Crystal & Symmetry & Case & Theory & Result \\
\hline
TaSi2 & C2/m & -3% uniaxial strain along [001], other dimensions held & OFR2 & density of states N(E) averaged over approximately EF ± 0.2 eV 0.561 states/eV per atom \\
Hf2Nb2B3 & C2/m & +2% biaxial strain in the (001) plane, other dimensions held & DFT-r2SCAN & density of states N(E) averaged over approximately EF ± 0.2 eV 0.414 states/eV per atom; average in-plane stress (tensile positive) 7.323 GPa \\
Ba2CoNaN & P4/mmm & - & DFT (LDA) & density of states N(E) averaged over approximately EF ± 0.2 eV 0.479 states/eV per atom \\
B1 Sb1 Se1 & R-3m & (0001) in-plane biaxial strain of +1.5% & r²SCAN+rVV10 & density of states N(E) averaged over approximately EF ± 0.2 eV 0.129 states/eV per atom; elastic strain energy 4.642 meV per atom; average in-plane stress (tensile positive) 2.541 GPa \\
LaCuGe & P-6m2 & +1.5% biaxial strain in the (0001) plane, other dimensions held & DFT-HSE06 & density of states N(E) averaged over approximately EF ± 0.2 eV 0.411 states/eV per atom; Fermi-surface average of vF 2.766 10⁵ m/s; elastic strain energy 6.361 meV per atom; average in-plane stress (tensile positive) 3.005 GPa \\
Al1 Co2 Cu2 Ti2 Zn1 & P-4m2 & - & PBEsol+SOC & density of states N(E) averaged over approximately EF ± 0.2 eV 0.926 states/eV per atom \\
Co2 Si3 V1 & R3m & +1.5% [0001] uniaxial strain & DFT-r2SCAN & density of states N(E) averaged over approximately EF ± 0.2 eV 0.369 states/eV per atom \\
α-Ta & - & - & DFT-HSE06 & density of states N(E) averaged over approximately EF ± 0.2 eV 1.067 states/eV per atom; Fermi-surface average of vF 7.098 10⁵ m/s \\